Computed values

At the DFT (r2SCAN) level, Y4RuGa12 (space group Im-3m, No. 229) shows a mean Y Bader volume of 15.4 Å³, a mean Ru Bader volume of 20.9 Å³ and a mean Ga Bader volume of 19.3 Å³.
At the DFT (r2SCAN) level, TiPt3Zn2 (space group P4/mmm, No. 123) shows a mean Ti Bader volume of 9.5 Å³, a mean Pt Bader volume of 19.1 Å³ and a mean Zn Bader volume of 10.3 Å³.